DFT results

Co2Cu5Ni (space group P2/m) by r2SCAN → energy relative to the composition-weighted average of CoNi3 and CoCu3 in their R-3m forms 19.00 meV/atom, Poisson's ratio νH in the Hill approximation 0.328, polycrystalline longitudinal elastic wave velocity vl 5.453 km/s, isotropic aggregate VS 2.758 km/s, Debye temperature from elastic constants 411.5 K